DFT results

r2SCAN+rVV10 predicts that ZnVO3F (space group #29) has a formation energy from the elements of -2.4 eV atom⁻¹.
r2SCAN+rVV10 predicts that Na5Li(C2O4)3 (space group P-1) has a formation energy from the elements of -1.7 eV atom⁻¹.
r2SCAN gives SrAl4SnO2(BO3)4 (space group P-1) a formation energy from the elements of -2.8 eV atom⁻¹.
r2SCAN gives Co3Ni4ZnGa4 (space group #51) a formation energy from the elements of -0.3 eV atom⁻¹.
r2SCAN gives Ti4Au4N3 (space group #166) a formation energy from the elements of -1.2 eV atom⁻¹.
r2SCAN+rVV10 gives CsBa4LaSi6 (space group #59) a formation energy from the elements of -0.5 eV atom⁻¹.
r2SCAN predicts that Ba3PO2N2F (space group #15) has a formation energy from the elements of -2.4 eV atom⁻¹.
r2SCAN+U gives Ni10Co5O16 (space group #166) a formation energy from the elements of -1.2 eV atom⁻¹.
r2SCAN predicts that RaWS4 (space group #142) has a formation energy from the elements of -1.3 eV atom⁻¹.
r2SCAN gives Cu5S3 (space group #12) (spin polarization neglected) a formation energy from the elements of -0.2 eV atom⁻¹.
r2SCAN predicts that Ti2MnOs3 (space group #164) has a formation energy from the elements of -0.5 eV atom⁻¹.
r2SCAN predicts that TaWN3 (space group #160) has a formation energy from the elements of -0.5 eV atom⁻¹.
r2SCAN gives Ni2H (space group #60) a formation energy from the elements of 0.0 eV atom⁻¹. Experiment gives NiH0.5 (alloy) a formation enthalpy of -2.2 kJ/mol (298 K, calorimetry).
r2SCAN gives CaCu5 (space group #191) a formation energy from the elements of -0.1 eV atom⁻¹.
r2SCAN+rVV10 predicts that LiTeO2Br (space group #11) has a formation energy from the elements of -1.4 eV atom⁻¹.
r2SCAN gives Y2Bi12PtRuO24 (space group #148) a formation energy from the elements of -1.5 eV atom⁻¹.
r2SCAN predicts that Sc5Ge2S3 (space group #12) has a formation energy from the elements of -1.7 eV atom⁻¹.
HSE06 gives wurtzite-derived zinc titanium nitride a formation energy from the elements of -1.0 eV atom⁻¹.
r2SCAN gives Mg4TaNbN6 (space group #5) a formation energy from the elements of -1.3 eV atom⁻¹.
r2SCAN predicts that K2InCr2HfSe8 (space group #12) has a formation energy from the elements of -1.1 eV atom⁻¹.
HSE06 predicts that zinc-blende GeC (space group F-43m) has a formation energy from the elements of 0.4 eV atom⁻¹.
r2SCAN predicts that YMn3SnB (space group #191) has a formation energy from the elements of -0.3 eV atom⁻¹.
r2SCAN predicts that Y2BiSbO7 (space group #20) has a formation energy from the elements of -2.6 eV atom⁻¹.
r2SCAN+rVV10 gives germanium triphosphide (space group #166) a formation energy from the elements of 0.0 eV atom⁻¹.
r2SCAN gives KZr2Ir2Pt2AlAs2 (space group #166) a formation energy from the elements of -0.9 eV atom⁻¹.
r2SCAN predicts that FeHf29N40 (space group C2/m) has a formation energy from the elements of -1.8 eV atom⁻¹.
r2SCAN predicts that ScWC2 (space group #62) has a formation energy from the elements of -0.4 eV atom⁻¹.
r2SCAN gives Ba4Ta6O13 (space group #139) a formation energy from the elements of -2.9 eV atom⁻¹.
r2SCAN gives Zr8Rh7Bi8 (space group #111) a formation energy from the elements of -0.8 eV atom⁻¹.
r2SCAN gives Ca9(O2)(OH)16 (space group #12) a formation energy from the elements of -2.0 eV atom⁻¹.
r2SCAN predicts that LiMg2Al2PTe4 (space group #5) has a formation energy from the elements of -0.9 eV atom⁻¹.
HSE06 predicts that ReO3-type scandium fluoride has a formation energy from the elements of -4.2 eV atom⁻¹. As measured, ScF3 (Pm-3m) has a formation enthalpy of -1629.2 kJ/mol (298 K).